{"compound": "Al3P2As", "space_group": "P3m1", "method": "PET-MAD-S 1.6 (machine-learned potential)", "lowest optical phonon frequency at Γ (imaginary shown as negative) [cm^-1]": 80.15}